Computed values

crystal & case & theory & remark & E_mig [eV] \\
\hline
hexagonal GaN & migration of the Cl interstitial, path: the lowest for long-range travel, charge +1 & HSE06 & not checked against measurements & 1.14 \\